First-principles data

strained cells' levels (r2SCAN, without spin-orbit coupling) gives Ba3SbBO3 (P63/mmc) (temperature: 900, bands: hse06, carriers: holes, doping: 19) a deformation potential constant for holes of 2.0 eV.
strained cells' levels (r2SCAN, without spin-orbit coupling) predicts that ZnSiAsP (I212121) has a deformation potential constant for holes of 1.7 eV.
strained cells' levels (r2SCAN, without spin-orbit coupling) gives kesterite Ag2ZnGeS4 (I-4) a deformation potential constant for holes of 2.4 eV.
strained cells' levels (r2SCAN, without spin-orbit coupling) predicts that LiZn2InS4 (I-42m) has a deformation potential constant for holes of 1.1 eV.
strained cells' levels (r2SCAN, without spin-orbit coupling) predicts that Tl2P2S6 (Immm) has a deformation potential constant for holes of 1.2 eV.
strained cells' levels (r2SCAN, without spin-orbit coupling) predicts that Hg3BeTe4 (P-43m) has a deformation potential constant for holes of 2.4 eV.
strained cells' levels (r2SCAN, without spin-orbit coupling) predicts that ordered Hg0.5Cd0.5S (Pna21) has a deformation potential constant for holes of 2.3 eV.
strained cells' levels (r2SCAN, without spin-orbit coupling) gives Ag2In2Te3S (C2) a deformation potential constant for holes of 2.3 eV.
strained cells' levels (r2SCAN, without spin-orbit coupling) gives KSnSb (P63mc) a deformation potential constant for holes of 2.0 eV.
strained cells' levels (r2SCAN, without spin-orbit coupling) predicts that SiTeS (P-1) (temperature: 600, bands: hse06, carriers: holes, doping: 19) has a deformation potential constant for holes of 0.6 eV.
strained cells' levels (r2SCAN, without spin-orbit coupling) predicts that Bi3InTe6 (R3m) has a deformation potential constant for holes of 4.7 eV.
strained cells' levels (r2SCAN, without spin-orbit coupling) predicts that tellurobismuthite (Bi2Te3) has a deformation potential constant for holes of 4.0 eV.